Calculated properties

Formula	Symmetry	Case	Theory	Remark	Result
Y₃PdAg₂	P-3m1, trigonal	(11-20) surface plane, 10.0 Å thick	DFT-r2SCAN	-	density of states within about 0.2 eV of the Fermi level 0.800 states/eV per atom
Ti₂CuH₂	I4/mmm, tetragonal	(100) surface plane, 7.8 Å thick	DFT-HSE06	-	density of states within about 0.2 eV of the Fermi level 0.354 states/eV per atom
YScAu₂Ge₂	P3m1, trigonal	(11-20) surface plane, 6.5 Å thick	rMS-RPBEl	-	density of states within about 0.2 eV of the Fermi level 0.433 states/eV per atom
Ta5W6Mo	Immm	(001) surface, 20.3 Å film	DFT-r2SCAN	-	density of states within about 0.2 eV of the Fermi level 0.636 states/eV per atom
Ti₂VGe₂	P4/mbm, tetragonal	(101) surface plane, 9.3 Å thick	rev-vdW-DF2	-	density of states within about 0.2 eV of the Fermi level 0.773 states/eV per atom
Mn5Ge	Cmmm	(100) surface, 3.7 Å film	DFT-r2SCAN	-	density of states within about 0.2 eV of the Fermi level 0.815 states/eV per atom; spin polarisation near the Fermi level -19.91 %; largest spin moment on one atom 3.476 μB
BaSr₂RhO₅	Immm, orthorhombic	(100) surface plane, 3.8 Å thick	DFT-PBEsol	-	density of states within about 0.2 eV of the Fermi level 0.711 states/eV per atom; spin polarisation near the Fermi level -82.86 %; largest spin moment on one atom 0.480 μB
PtCuAl₄	C2/m, monoclinic	(100) surface plane, 6.7 Å thick	r2SCAN+D3(BJ)-ATM	-	density of states within about 0.2 eV of the Fermi level 0.566 states/eV per atom
BaSr₄Ca₈	C2/m, monoclinic	(100) surface plane, 6.3 Å thick	DFT-PBEsol	-	density of states within about 0.2 eV of the Fermi level 1.382 states/eV per atom
AlB2-type ScZn₂	-	(11-20) surface plane, 4.3 Å thick	DFT-HSE06	-	density of states within about 0.2 eV of the Fermi level 0.699 states/eV per atom
Ti2Al5	C2/m	(100) surface, 17.0 Å film	DFT (LDA)	-	density of states within about 0.2 eV of the Fermi level 0.766 states/eV per atom
PdV2Te6	C2/m	sheet, 2 layers	r2SCAN+rVV10	-	density of states within about 0.2 eV of the Fermi level 0.483 states/eV per atom; spin polarisation near the Fermi level 49.94 %; largest spin moment on one atom 1.839 μB
Ni₄CuAl₅	P4/mmm, tetragonal	-	DFT-HSE06	-	density of states within about 0.2 eV of the Fermi level 0.272 states/eV per atom
YScRhPt	P4mm	-	DFT (LDA)	doubtful	density of states within about 0.2 eV of the Fermi level 0.492 states/eV per atom; mean Fermi velocity 5.583 10⁵ m/s
NiCu3	Pmmn	(001) surface, 12.9 Å film	DFT-HSE06	doubtful	density of states within about 0.2 eV of the Fermi level 0.273 states/eV per atom
Mg2Sc2Ir4B	I4/mmm	(101) surface, 18.7 Å film	DFT (LDA)	-	density of states within about 0.2 eV of the Fermi level 0.258 states/eV per atom
Be₆NiZn	R-3m, rhombohedral	(11-20) surface plane, 9.2 Å thick	DFT-r2SCAN	-	density of states within about 0.2 eV of the Fermi level 0.266 states/eV per atom
MgHfBi	-	(100) thin film, thickness ≈ 11 Å, indexed as {110} in the underlying tetragonal cell, Cd substituted for the outermost Mg	HISS	-	density of states within about 0.2 eV of the Fermi level 0.306 states/eV per atom
HfZr₂N	Cmc2₁, orthorhombic	(100) surface plane, 6.4 Å thick	r2SCAN+SOC	-	density of states within about 0.2 eV of the Fermi level 0.836 states/eV per atom
BaYPt₂	P4/mmm, tetragonal	(110) surface plane, 7.5 Å thick	MS-PBEl	doubtful	density of states within about 0.2 eV of the Fermi level 0.541 states/eV per atom
ScGeSe	P4/nmm, tetragonal	-	DFT-PBEsol	-	density of states within about 0.2 eV of the Fermi level 0.409 states/eV per atom
Ca₂AgCu₂	C2/c, monoclinic	(010) surface plane, 8.4 Å thick	DFT (LDA)	-	density of states within about 0.2 eV of the Fermi level 0.518 states/eV per atom
Ta₅Ru	C2/m, monoclinic	-	DFT-r2SCAN	-	density of states within about 0.2 eV of the Fermi level 0.671 states/eV per atom
Al₂VO₅	Cmcm, orthorhombic	(001) surface plane, 14.3 Å thick	r2SCAN+D3(BJ)-ATM	-	density of states within about 0.2 eV of the Fermi level 0.091 states/eV per atom; spin polarisation near the Fermi level 100 %; largest spin moment on one atom 0.907 μB